DFT-r2SCAN gives Ge on Pt's site at the intrinsic stacking fault on (111) in Pt in Fm-3m (remark: this method missed its lab check) a change in fault energy per 1% of sites, estimated for a dilute random solid solution of -5.1 mJ/m². DFT-r2SCAN gives gold on an osmium site at an I2-type (0001) stacking fault in hexagonal osmium (Os) in P63/mmc, No. 194 (remark: this method missed its lab check; the reference site may not be converged) a change in fault energy per 1% of sites, estimated for a dilute random solid solution of -40.0 mJ/m². r2SCAN (VASP) gives Cu on Ag's site at the intrinsic stacking fault on (111) in Ag in Fm-3m (remark: this method missed its lab check; no larger than its uncertainty) a change in fault energy per 1% of sites, estimated for a dilute random solid solution of 0.2 mJ/m².